DD-PBE0 on HSE06 geometries run on baddeleyite (zirconium dioxide), C substituting for O, charge +2, spin 1, on the O site with 3 Zr at a mean 2.09 Å, about C1 symmetry, nucleus: Zr with 6 O at 2.09 to 2.26 Å and 1 C at 2.37 Å, 2.37 Å from the atom with the most spin (remark: this charge is never the stable one; the ground state is unsure) finished: quadrupolar coupling constant of ⁹¹Zr = -35.9 MHz, site spin magnetisation (Voronoi-cell integration) = 0.082 electrons